Calculated properties

1. wurtzite AlN with Ca on 16.7% of the cation sites and Hf on 16.7% of the cation sites, (0001) film at -2% biaxial strain, one quasi-random Al32Ca8Hf8N48 cell, uniform polarization reversal through the layered hexagonal structure: PBEsol (remark: the same calculation in r2SCAN+rVV10 missed its lab check; real films switch at far lower fields) Ec (intrinsic, max. path slope, forward) 35.3 MV/cm, intrinsic coercive field from the maximum slope of the switching path, backward 34.3 MV/cm
2. orthorhombic Sb2Se3, W interstitial defect (W_i): G₀W₀@r2SCAN + r2SCAN+rVV10 relaxation energies (remark: a lower state may be missing; spin-orbit coupling matters here, and is left out; less sure for a partly filled d or f shell; a charge may not be stable; an unsure finite-size correction; not converged with the cell's size; not checked against measurements) trap level Et − Ev (5+/6+) 0.28 eV